La3ON2 (Immm) was studied in DFT (r2SCAN), where its distance between the nearest lanthanum and nitrogen atoms equals 2.58 Å and its distance between the nearest lanthanum and oxygen atoms equals 2.63 Å. Within DFT (r2SCAN), NaAsTeO6 (P-31c, No. 163) is found to have a distance between the nearest arsenic and oxygen atoms of 1.85 Å, a distance between the nearest tellurium and oxygen atoms of 1.93 Å and a distance between the nearest sodium and oxygen atoms of 2.42 Å. Li3PmTb2S6 (C2/m, No. 12) was studied in DFT (r2SCAN), where its distance between the nearest lithium and sulfur atoms equals 2.69 Å, its distance between the nearest terbium and sulfur atoms equals 2.75 Å and its distance between the nearest promethium and sulfur atoms equals 2.80 Å. Ti6Ni5Zn (C2/m, No. 12) was studied in DFT (r2SCAN), where its distance between the nearest titanium and nickel atoms equals 2.49 Å and its distance between the nearest titanium and zinc atoms equals 2.67 Å. TlCu2SnBr8 (P-1) was studied in r2SCAN+rVV10, where its distance between the nearest copper and bromine atoms equals 2.37 Å, its distance between the nearest tin and bromine atoms equals 2.57 Å and its distance between the nearest thallium and bromine atoms equals 3.33 Å. La5RuTe4 (I4/m, No. 87) was studied in r2SCAN+rVV10, where its distance between the nearest lanthanum and ruthenium atoms equals 2.75 Å and its distance between the nearest lanthanum and tellurium atoms equals 3.21 Å. Ca4Mg2Ag5 (Ibam, No. 72) was studied in DFT (r2SCAN), where its Ag–Ag nearest-neighbor distance equals 2.92 Å, its distance between the nearest calcium and silver atoms equals 2.92 Å, its distance between the nearest magnesium and silver atoms equals 2.92 Å and its Mg–Mg nearest-neighbor distance equals 2.92 Å. C4H5EuN2O7S (P21/c) was studied in r2SCAN+rVV10, where its distance between the nearest oxygen and hydrogen atoms equals 0.98 Å, its distance between the nearest nitrogen and hydrogen atoms equals 1.01 Å, its distance between the nearest carbon and hydrogen atoms equals 1.07 Å, its distance between the nearest carbon and oxygen atoms equals 1.26 Å, its distance between the nearest carbon and nitrogen atoms equals 1.32 Å and its distance between the nearest oxygen and sulfur atoms equals 1.46 Å. Sc6Zr2Ti (P4_2/mnm, No. 136) was studied in DFT (r2SCAN), where its distance between the nearest scandium and zirconium atoms equals 3.10 Å and its distance between the nearest scandium and titanium atoms equals 3.14 Å. Within DFT (r2SCAN), CaMgCu (P-62m, No. 189) is found to have a distance between the nearest magnesium and copper atoms of 2.77 Å and a distance between the nearest calcium and copper atoms of 3.08 Å. C16H18N2O (P-1, No. 2) was studied in r2SCAN+rVV10, where its distance between the nearest hydrogen and nitrogen atoms equals 1.01 Å, its distance between the nearest carbon and hydrogen atoms equals 1.08 Å, its distance between the nearest carbon and nitrogen atoms equals 1.28 Å, its distance between the nearest carbon and oxygen atoms equals 1.33 Å and its C–C nearest-neighbor distance equals 1.39 Å. CuHgPO4 (C2/m, No. 12) was studied in DFT (r2SCAN), where its distance between the nearest phosphorus and oxygen atoms equals 1.53 Å, its distance between the nearest copper and oxygen atoms equals 1.92 Å and its distance between the nearest mercury and oxygen atoms equals 2.35 Å. La2Ga2Te (R-3m, No. 166) was studied in r2SCAN+rVV10, where its Ga–Ga nearest-neighbor distance equals 2.57 Å, its distance between the nearest lanthanum and gallium atoms equals 3.14 Å and its distance between the nearest lanthanum and tellurium atoms equals 3.25 Å. BaAgCuCl5 (C2/c, No. 15) was studied in r2SCAN+rVV10, where its distance between the nearest copper and chlorine atoms equals 2.26 Å, its distance between the nearest silver and chlorine atoms equals 2.45 Å and its distance between the nearest barium and chlorine atoms equals 3.11 Å. Cr2RuN (R3m, No. 160) was studied in DFT (r2SCAN), where its distance between the nearest chromium and nitrogen atoms equals 1.98 Å and its distance between the nearest chromium and ruthenium atoms equals 2.61 Å. Y2Pd3AuSi4 (P-4m2, No. 115) was studied in DFT (r2SCAN), where its Si–Si nearest-neighbor distance equals 2.31 Å, its distance between the nearest palladium and silicon atoms equals 2.45 Å, its distance between the nearest gold and silicon atoms equals 2.50 Å and its distance between the nearest yttrium and silicon atoms equals 3.15 Å.